First-principles data

Q: What does rev-vdW-DF2 give for CH2NCH on the Al-terminated (001) surface of θ-phase CuAl2 (remark: this method missed its lab check)?
A: The formation energy taking CH4(g), NH3(g) and H2(g) as reference states is 2.04 eV.

Task: estimate the ωB97M-V/SMD//B3LYP-D4 result for NH2O⁻-mediated Si–N bond breaking in the SiF3-NHSiH3 cluster model of silicon nitride in water (3 further explicit waters, etchant at 1 mol/L, associative path) (remark: this method missed its lab check).
Answer: Gibbs free energy of association of the separated reactants into the reactant complex at 25 °C -1.4 kJ mol⁻¹, relative Gibbs energy of TS1 (Si-N bond forming and H transfer, 25 °C, separated reactants taken as zero) 14.2 kJ mol⁻¹, free-energy difference at 25 °C (first intermediate, an adduct, minus separated reactants) -46.3 kJ mol⁻¹, Gibbs energy of the second transition state relative to the separated reactants (Si-O forms and Si-N breaks, 25 °C) -20.1 kJ/mol, ΔG(IM2) relative to isolated reactants (adduct, T = 25 °C) -71.8 kJ mol⁻¹ and ΔG(isolated reactants → TS3) at 25 °C with the Si-O bond forming in TS3 -34.3 kJ mol⁻¹

Task: estimate the ωB97M-V//ωB97X-D3(BJ) result for the gas-phase dissociation SnMe(SiH3)⁻ → Sn(SiH3)⁻ + CH3 (remark: not checked against measurements).
Answer: dissociation energy at 0 K 2.13 eV

Task: estimate the PBE0-D3(BJ)/SMD//B3LYP-D4 with 12 explicit outer waters result for the aqueous equilibrium [Mg(H2O)6]²⁺ + C3H2O4²⁻ ⇌ [Mg(C3H2O4)(H2O)4] + 2 H2O (ligand, in any protonation state: malonate) (remark: the same calculation in ωB97M-V/SMD missed its lab check; the method's mean absolute error on like measurements is 2.2 log units).
Answer: base-10 logarithm of the binding constant K at 25 °C 4.5

Task: estimate the transition-state theory with Eckart tunneling on ωB97M-V//ωB97X-D3(BJ) result for the gas-phase reaction Mo(CO)5 + Si(NH2)(OSiH3)3 → MoH(NHSi(OSiH3)3)(CO)5 (second reactant: a molecular model of an amino group on oxide; surface modeled: silicon oxynitride) (remark: not checked against measurements; the pair has a much lower bound form, so the molecule may stay on the site instead).
Answer: log10 of the reaction efficiency k/k_coll at 100 °C in the high-pressure limit -16.9, log10 of the reaction efficiency k/k_coll at 200 °C in the high-pressure limit -14.8, log10 of the reaction efficiency k/k_coll at 300 °C in the high-pressure limit -13.4 and log10 of the reaction efficiency k/k_coll at 400 °C in the high-pressure limit -12.4

Q: What does ωB97M(2)//PBE0-D3(BJ) give for the gas-phase reaction Si(OMe)3(OtBu) → Si(OH)(OMe)3 + Me2C=CH2 (remark: not checked against measurements)?
A: The reaction enthalpy change, ΔH_rxn (298 K) is 64.8 kJ mol⁻¹.

Task: estimate the a collision-limit estimate on PBE0-D3(BJ) result for the gas-phase reaction [BiF3]2 → 2 BiF3 (remark: not checked against measurements).
Answer: log10 of an upper bound on the high-pressure rate constant in s⁻¹ at 200 °C 9.7, log10 of an upper bound on the high-pressure rate constant in s⁻¹ at 300 °C 11.1 and log10 of an upper bound on the high-pressure rate constant in s⁻¹ at 400 °C 12.1

Task: estimate the r2SCAN with semicore states result for a Ga atom (bonded to 4 O at 1.80 to 1.88 Å) (the lower in coupling of 2 such) in InGaZnO4 (amorphous, low density, 4.75 g/cm³) (defect-free, quenched sample 4) (remark: such values missed their lab check; a learned potential made the glass).
Answer: ⁷¹Ga quadrupole coupling C_Q (eQV_zz/h) -19.6 MHz

Q: What does PBEsol give for P21/c Hf0.5Zr0.5O2 with 6.25% of the cations replaced by Ca, charge-balanced by O vacancies at 3.12% site concentration (stress-free, one quasi-random Hf15Zr15Ca2O62 cell) (remark: not checked against measurements)?
A: The total energy difference with respect to the polar Pca2_1 polymorph is -41.7 meV per formula unit.

Task: estimate the LDA on rescaled PBEsol geometries result for a kink in the densely packed steps, which alternate between type A and type B, on the (0001) facet of elemental ruthenium (P63/mmc) (unreconstructed, from the vicinal (-1 3 -2 18) surface with kinks 6.7 Å apart and terraces 8.4 Å wide, mean of the A and B steps) (remark: the same calculation in r2SCAN+rVV10 missed its lab check).
Answer: formation energy per kink 327 meV, average thermal kink spacing estimated at 25 °C for non-interacting kinks 45000 nm, average thermal kink spacing estimated at 200 °C for non-interacting kinks 410 nm and average thermal kink spacing estimated at 400 °C for non-interacting kinks 38 nm

Task: estimate the HSE06 on r2SCAN+rVV10 geometries result for dysprosium-doped ZrO2, antipolar orthorhombic phase (Pbca), 12.5% of cation sites doped, 3.12% of oxygen sites vacant as compensation (stress-free, one quasi-random Zr28Dy4O62 cell) (remark: not checked against measurements; a more distorted form of the stress-free polar phase is lower).
Answer: total energy difference with respect to the polar Pca2_1 polymorph -12.1 meV per formula unit

Q: What does RPBE//rev-vdW-DF2 give for dissociation of adsorbed SiCl2F2 into SiClF2* and Cl* on Si-terminated CoSi2(111)?
A: The transition-state energy referenced to the vapour-phase reactant is 1.48 eV.

Task: estimate the PBEsol on HSE06 geometries result for an As atom occupying an O lattice site in beta-gallia (C2/m) (charge 0, spin 1/2, on the O site with 3 Ga at a mean 1.91 Å, about Cs symmetry, nucleus: Ga with 6 O at 1.94 to 2.09 Å, 4.46 Å from the atom with the most spin, mean of 2 alike) (remark: this charge is never the stable one).
Answer: e²qQ/h for ⁶⁹Ga 10.9 MHz and Voronoi atomic spin population ρ 0.005 electrons

Task: estimate the HSE06 on r2SCAN+rVV10 geometries result for Gd-doped zinc-blende Ga0.75Sc0.25N (2.08% of cations replaced) (stress-free, one quasi-random Ga35Sc12GdN48 cell) (remark: not checked against measurements).
Answer: energy referenced to the wurtzite polymorph 63.0 meV per formula unit

Task: estimate the r2SCAN result for ZnCu2Zr3 (Fd-3m).
Answer: lattice parameter along the a axis 11.860 angstrom

Q: What does PBEsol give for NaCl-type GaN with 4.17% Ca and 4.17% Ti substitution on the cation sublattice (stress-free, one quasi-random Ga44Ca2Ti2N48 cell) (remark: the same calculation in r2SCAN+rVV10 missed its lab check)?
A: The energy referenced to the wurtzite polymorph is 721.3 meV per formula unit.

Q: What does transition-state theory on optB88-vdW//r2SCAN+rVV10 give for HfI4 adsorbed on Si(100)-(2×1) with two H per dimer, one on each dimer atom (1.18 nm² cell) (remark: not checked against measurements)?
A: The log10(k_des/s⁻¹) for molecular desorption at 150 °C is 11.2 and the log10(k_des/s⁻¹) for molecular desorption at 250 °C is 12.4.

Q: What does vdW-DF2 give for adsorbed N2O on bare Rh(111) (coverage 1.01 per nm², intact) (remark: the same calculation in r2SCAN+rVV10 missed its lab check; at best metastable, as a reacted form is lower in r2SCAN+rVV10)?
A: The ΔE_ads (negative means binding) is -0.02 eV.

Q: What does ωB97M-V//ωB97X-D3(BJ) give for the gas-phase dissociative electron attachment e⁻ + SnMe2(OH)2 → SnMe2(OH) + OH⁻ (remark: not checked against measurements)?
A: The thermochemical threshold at 0 K is 2.34 eV.

Task: estimate the ωB97X-D3(BJ) result for gaseous AlMe2(OMe)⁻ (doublet, anion of: methoxodimethylaluminium) (remark: the ion is at best metastable).
Answer: energy of zero-point vibrations 3.028 eV

Task: estimate the r2SCAN ΔSCF on r2SCAN+rVV10 geometries result for a surface Si atom (bonded to O and 2 C, and to O of the adsorbate; 1.4 Å below the adsorbate-free surface's top heavy atom) beside reacted RuO4 (turned into CH3O4Ru (with CH3 from the slab, on Si)) on α-cristobalite SiO2(101) with 2.4 OSiMe3 and 2.4 OH per nm² (coverage 0.61 per nm²) (remark: its lab check passed, but had no case like this; one of several forms of this termination; other products may be lower).
Answer: Si 2p3/2 core ionization energy (relative to the vacuum level of the surface with no adsorbate, calibrated using one experimental peak) 106.47 eV, Si 2p3/2 binding energy shift relative to the substrate peak -1.37 eV, Si 2p3/2 CLS in the initial-state approximation, relative to the substrate peak -1.02 eV and final-state contribution to the Si 2p3/2 core-level shift relative to the substrate peak -0.35 eV

Task: estimate the transition-state theory on HSE06-D3(BJ)//r2SCAN+rVV10 result for MoCl5 adsorbed on a full inhibitor layer of dichlorodimethylsilane (bound by SiMe2Cl2 + H* → SiC2H6Cl* + HCl; 2.6 per nm²), less one molecule per cell, on non-crystalline Si3N4 with 4.3 surface NH2 and 4.3 surface NH per square nanometer (1.16 nm² cell, gas at 10 Pa) (remark: not checked against measurements; one patch of a glass that a learned potential made; the slab has a lower form; with estimated vibrations).
Answer: log10 of the equilibrium fractional coverage of the molecular (non-dissociated) precursor state at 400 °C, ignoring its reactions -4.7

Q: What does HSE06//r2SCAN+rVV10 give for initially bare wurtzite ZnO(10-10), after replacing 1.5 O per nm² by 2 Cl each (1.34 nm² cell)?
A: The E_VBM − E_vac of the slab is -7.31 eV and the LUMO level of the slab relative to vacuum is -4.71 eV.

Task: estimate the rev-vdW-DF2 result for an overlayer of H atoms on C49-TiSi2(021) (Si termination, a < c < b) (1.36 nm² cell).
Answer: work function for an areal density of 0.7 adsorbates per nm² 4.88 eV, Bader net charge per adsorbed species (mean) at 0.7/nm² -0.62 e, work function for an areal density of 2.2 adsorbates per nm² 4.73 eV, Bader net charge per adsorbed species (mean) at 2.2/nm² -0.62 e, work function for an areal density of 3.7 adsorbates per nm² 4.57 eV and Bader net charge per adsorbed species (mean) at 3.7/nm² -0.63 e